First-principles data

At the r2SCAN+rVV10 level, CsHg5Cl11 (space group C2/m) shows a F_vib including zero-point energy at 50 K of 21 meV/atom, a F_vib including zero-point energy at 100 K of 13 meV/atom, a F_vib including zero-point energy at 200 K of -18 meV/atom, a F_vib including zero-point energy at 298 K of -60 meV/atom, a F_vib including zero-point energy at 600 K of -233 meV/atom and a F_vib including zero-point energy at 1000 K of -521 meV/atom.
At the r2SCAN meta-GGA level, LaAlTeO6 (space group P-31c) shows a frequency of the highest phonon mode of 779 cm⁻¹, a mean vibrational frequency of 402 cm⁻¹, a Debye characteristic temperature from the first moment of the phonon spectrum of 771 K, a maximum phonon gap width Δω_max of 14 cm⁻¹, a ZPE of 74.7 meV/atom and an isochoric specific heat capacity (298 K) of 0.414 kJ/(kg K).
At the r2SCAN meta-GGA level, RbMgBO3 (space group P2_13) (at 300 K) shows a heat-carrier mean free path (median) of 23 nm, a median vg of heat-carrying phonons of 2.5 km s⁻¹ and a median lifetime of the phonons responsible for heat conduction of 7.2 ps.
According to r2SCAN meta-GGA, K6CuSi2O8 (space group P-1) (at 300 K) has a lattice thermal conductivity along the a axis within a single 100 nm grain of 1.0 W/(m K), a grain-interior phonon thermal conductivity parallel to b at 100 nm grain size of 1.0 W/(m K) and a lattice thermal conductivity along the c axis within a single 100 nm grain of 1.3 W/(m K).